First-principles data

When Ti in an interstitial position (Ti_{i}) in monoclinic ZrO2 is calculated with r²SCAN, the Bader charge of the Ti atom (defect charge +4) is 2.20 e, the Bader charge of the Ti atom (defect charge +3) is 1.96 e, the Bader charge of the Ti atom (defect charge +2) is 1.71 e, the Bader charge of the Ti atom (defect charge +1) is 1.46 e, the Bader charge of the Ti atom (defect charge -1) is 1.24 e and the Bader charge of the Ti atom (defect charge -2) is 1.19 e.
When monoclinic HfO2 (P21/c) alloyed with In and Nb at 3.12% and 3.12% of the metal sites, respectively (no applied stress, one SQS realization with cell contents Hf30InNbO64) is calculated with r²SCAN+rVV10, the density is 9.986 g/cm³ and the effective polar phonon frequency is 343 cm-1.
We ran r²SCAN on an O atom (bonded to 1 In, 2 Ga and 1 Zn at 1.90 to 2.27 Å) in amorphous InGaZnO4 with a low mass density of 5.24 g cm⁻³ (pristine structure from quench run 6) (remark: such values missed their lab check; a learned potential made the glass) and found that its quadrupole coupling C_Q of ¹⁷O is -3.32 MHz and its field-gradient asymmetry η is 0.36.
We ran r²SCAN-D4//ωB97X-D3(BJ) on gaseous [AlH3]2 (name: aluminium trihydride dimer) (remark: not checked against measurements) and found that its adiabatic electron affinity (the anion is rearranged) is 0.58 eV and its anion vertical detachment energy (the anion is rearranged) is 2.45 eV.
When an In atom (bonded to 6 O; 3.80 Å from the defect) at an O vacancy holding one H (charge +1; as H on metal; the missing O was bonded to 3 In and 1 Ga; nearest metals Ga at 1.8 Å, In at 2.3 Å, In at 2.4 Å, Ga at 3.2 Å and In at 3.3 Å) in a-In-Ga-O (cation ratio In:Ga = 1:1) is calculated with LAK on r²SCAN geometries (remark: such values missed their lab check, which had only other elements; a learned potential made the glass), the quadrupole coupling C_Q of ¹¹⁵In is -196 MHz.
When the reaction HfCp(NMe2)3 → Hf(C5H5)(NMe2)2* + NMe2* (HfCp(NMe2)3 = (cyclopentadienyl)tris(dimethylamido)hafnium) at a full inhibitor layer of CF3COOH (bound by CF3COOH → C2O2F3* + ½ H2; 6.3 per nm²), less one molecule per cell, on clean Ru(0001) surface (10 Pa gas pressure, 1.57 nm² cell) is calculated with transition-state theory on optB88-vdW//r²SCAN+rVV10 (remark: not checked against measurements; an unconfirmed saddle; the adsorbed precursor is ionized, so this holds only at about one per cell; the inhibitors move aside, over an unknown barrier; with estimated vibrations), the log10 of the rate constant of the reaction from the adsorbed state in s⁻¹ (250 °C) is -10.2.
We ran r²SCAN+rVV10//PBE0-D3(BJ) on the gas-phase reaction Al(CH3CH(CH2)CH3)I2 → Al(CH3)I2 + CH3CHCH2 (remark: not checked against measurements) and found that its reaction enthalpy at 298 K is 84.0 kJ/mol.
We ran rev-vdW-DF2 on an ordered monolayer of the phosphonic acid C6H7O3P (R-PO(OH)2 → RPO3* + H2, R = phenyl) on bare W(110) surface (molecular coverage 3.54 nm⁻², 1 per periodic cell) (remark: this kind of calculation missed its lab check) and found that its monolayer thickness (from the uncoated surface's top atom to the molecules', not counting H) is 7.2 Å.
When decomposition of adsorbed Co(C2H4)Cl to adsorbed CoCl and adsorbed C2H4 on the Co(0001) surface is calculated with harmonic transition-state theory on rev-vdW-DF2 (remark: this method missed its lab check on barriers), the log10 of the forward rate constant in s⁻¹ (200 °C) is 8.9, the log10 of the forward rate constant in s⁻¹ (300 °C) is 9.6, the log10 of the forward rate constant in s⁻¹ (400 °C) is 10.1 and the log10 of the backward rate constant in s⁻¹ (300 °C, per site at unit coverages) is 11.6.
When a C atom (in C11H24HfN3; bonded to H, 2 C and Hf; one of 5 alike) of reacted HfCp(NMe2)3 (turned into C11H24HfN3 (with H from the slab, on O)) on a-SiO2 (4.1 OH/nm²) (0.69 nm⁻² coverage) is calculated with r²SCAN+rVV10 (remark: one small patch, and a learned potential made the glass; the surface is metastable, as it has a lower form; other products may be lower), the bond length C-H is 1.08 Å, the bond length C-C is 1.41 Å, the bond length C-Hf is 2.50 Å and the height above the adsorbate-free surface's top heavy atom is 3.1 Å.
We ran r²SCAN+rVV10//rev-vdW-DF2 on SiH4 adsorbed on Si-terminated C54-TiSi2(111) precovered with 4.4 CH3CH(CH3)O per nm² (1.36 nm² cell) (remark: the same calculation in rev-vdW-DF2 missed its lab check on clean surfaces; the surface itself rearranges; the layer rearranges into a lower form than its reference; an adsorbed state may be short-lived; it may split as it lands; the search may have missed a lower arrangement of the layer) and found that its adsorption energy (negative if bound) is -0.15 eV.
When the band of the Si-N stretch of N bonded to two C, Hf and Si (mixed with the skeletal bend at N bonded to two C, Hf and Si; symmetric Si-C stretch of CH3 bonded to Si; one mode per cell) at the reacting site after the step O-H* + SiMe2(NMe2)2 → O-SiMe2(NMe2)* + HNMe2 on hydroxylated monoclinic HfO2(-111), with 2.3 terminal OH and 2.3 bridging OH per nm² (1.3 nm² cell) is calculated with rev-vdW-DF2 (remark: the product may have lower forms), the mean length of the stretching bonds is 1.833 Å.